- product complex of the gas-phase ligand exchange Ir(hfac)(CO)2 + SiH3N(CH3)2 → Ir(N(CH3)2)(CO)2 + SiH3OC(CF3)(CHC(CF3)(O)), singlet; hfac: hexafluoroacetylacetonate: ωB97X-D3(BJ) Ir–O separation for the bond that undergoes scission in the reaction 3.22 Å, Mayer bond index of the Ir-O bond that the reaction cleaves 0.00, Si–N separation for the bond that undergoes scission in the reaction 1.86 Å, Mayer bond index of the Si-N bond that the reaction cleaves 0.84, iridium–nitrogen distance for the bond that the reaction forms 2.11 Å, MBO of the Ir–N bond that forms in the reaction 0.45
- w-AlN, complex of O substituting for N and Zr substituting for Al, lowest-energy structure taken separately for each charge: HSE06 hybrid DFT (remark: not checked against measurements) algebraically smallest eigenvalue of Pij, the elastic dipole tensor, in the +1 charge state with EF at the valence-band edge (positive if the crystal expands) 9.9 eV, second-largest principal value of the elastic dipole tensor Pij at q = +1 with the Fermi level at the valence band edge (positive sign for expansion) 10.1 eV, highest principal component of the elastic dipole tensor, P_max (charge state +1, Fermi level at the valence band maximum, positive for expansion of the host) 11.9 eV